monoclinic Cd₄LaNaP₄ (P2/m) by PBEsol → Cd–neighbour distance averaged over the 4 closest atoms 2.647 Å
monoclinic MgCaH₄ (P2₁/m), (001) face, slab thickness = 12.0 Å by PBEsol → EA 2.1 eV
BiMg, slab model of the (112̄0) surface, approx. thickness 9 Å, Pb instead of the outermost Mg by PBEsol → density of electronic states g(E) within roughly 0.2 eV on either side of the Fermi level 0.471 states/eV per atom
hcp Ag (P63/mmc), (0001) surface, 9.4 Å film by PBEsol → surface energy 1.0 J/m² [experiment: Ag (Fm-3m): mean surface energy 1.14 J/m²]
orthorhombic Ga₂AlP₃ (Cmc2₁), (100) face, slab thickness = 11.6 Å by rSCAN → ionisation energy 5.9 eV
rhombohedral BiSbI₆ (R3), 2D form, N = 2 layers by revPBE+D3 → EA 3.5 eV
cubic CuPd₂Li (Fm3̄m), substitutional indium impurity at the palladium site (In_Pd), 1 out of 16 by r2SCAN+rVV10 (remark: doubtful: it includes the strain energy of another functional's geometry) → energy of substitution -0.8 eV
orthorhombic W₂VSi₆ (Immm) by MACE-MPA-0 (machine-learned potential) → G_H 166.3 GPa, Young's modulus (Voigt–Reuss–Hill average) 412.7 GPa, Hill-averaged Poisson ratio 0.241, polycrystalline longitudinal sound velocity 7.747 km s⁻¹, polycrystalline transverse sound velocity 4.526 km s⁻¹, θ_D from elastic constants 630.0 K
hexagonal AgLi (P6₃/mmc), (101̄0) face, slab thickness = 7.6 Å by PBE → surface energy 0.7 J/m²
MgSb2O6 (P42/mnm), (100) surface, 9.4 Å film by r2SCAN+D4 (remark: doubtful: it includes the strain energy of another functional's geometry) → surface energy 1.7 J/m²
tetragonal GaAlN₂ (P4̄m2), (100) face, slab thickness = 11.0 Å by r2SCAN → EA 3.3 eV
HfVO4 (Pc), (010) surface, 4.9 Å film by PBE → maximum atom-resolved spin moment 0.915 Bohr magnetons